formula & space group & system & method & incompressibility [GPa] & experiment \\
\hline
B4 ZnO & - & biaxially strained by +1.2% in the (0001) plane & GGA-PBEsol & 139 & unstrained ZnO (wurtzite, P63mc): bulk modulus = 144 GPa (Voigt average from measured single-crystal stiffnesses) \\
Mo₂Ta & No. 139 & - & GGA-PBE & 240 & - \\
macedonite (TiPbO₃) & - & biaxially strained by -2% in the (001) plane & GGA-PBEsol & 74 & unstrained TiPbO3 (tetragonal perovskite, P4mm): bulk modulus = 88 GPa (single crystal, Brillouin light scattering) \\
hcp Zn & P63/mmc & - & GGA-PBEsol & 85 & bulk modulus = 59.8 GPa (hcp, isothermal) \\